[r2SCAN+rVV10] bare (001) surface of monoclinic HfO2, surface Hf atom (bonded to 6 O, and to C of the adsorbate; 1.1 Å below the adsorbate-free surface's top heavy atom) beside reacted AlMe2(OiPr) (split into C4H10AlO (on Hf and O) and CH3 (on Hf)), adsorbed at a surface density of 0.95 × 10¹⁴ per cm² (remark: the surface is metastable, as it has a lower form; other products may be lower): shortest bond length Hf-O = 2.04 Å, longest bond length Hf-O = 2.55 Å, bond length Hf-C (to the adsorbate) = 2.52 Å